Q: What does ωB97X-D3(BJ) give for the gas-phase abstraction Rh(CH3NC(CH3)NCH3)(CO)2 + NH2 → Rh(CH3NC(CH3)NCH2)(CO)2 + NH3 (Me-amd: N,N'-dimethylacetamidinate)?
A: The first product's Hirshfeld charge on rhodium is 0.19 e, the N-H bond length in the second product (bond formed by the reaction) is 1.01 angstrom, the Mayer bond order of the new N-H bond in the second product is 1.00 and the Hirshfeld charge of the nitrogen atom in the second product is -0.33 e.